According to DFT-PBEsol, ordered Sn₁.₅Ge₁.₅N₄ [Pm, no. 6] has an a of 8.161 Å, a unit-cell parameter b of 3.255 Å and a length of lattice vector c of 8.323 Å.
At the rev-vdW-DF2 level, Ti₂Sn₂MoSe₁₀ [C2, no. 5] shows a formation enthalpy of -0.64 eV/atom.
According to PW91, the (10-10) face of GeTe [P6₃/mmc, no. 194] (film thickness 14.7 Å) has an E_vac − EF of 4.27 eV. Measurements on GeTe (R3m) find a work function of 4.8 eV (2e+20 carriers per cm³, p-type, from Al-Al2O3-GeTe junction, tunnelling).
At the rVV10 level, a sheet of AuI [P42/ncm] (3 layers) shows a me* of 0.64 m0.
According to DFT-PBE, Ga₅AlP₂As₄ [Pm, no. 6] (remark: doubtful: it includes the strain energy of another functional's geometry) has a formation enthalpy of -0.38 eV/atom.
At the DFT (LDA) level, neutral interstitial molybdenum in Mo₂SBr₂ [Cmcm, no. 63] (30-atom simulation cell, with respect to the elemental phases) (remark: doubtful: it includes the strain energy of another functional's geometry) shows an E_f of 3.23 eV.
At the rev-vdW-DF2 level, a neutral tellurium vacancy (site 3 of 3) in PbZrTe₃ [R3m, no. 160] (cell size N_atoms = 35) shows an average DOS within approximately ±0.4 eV of the Fermi level of 0.336 states/eV per atom.
At the PBEsol+U level, a platinum substitutional on palladium in BePdF₆ [R-3, no. 148] (1/4 substitution) shows a calculated width of the largest electronic gap close to EF of 1.051 eV and a calculated highest occupied to lowest unoccupied eigenvalue gap of 1.051 eV.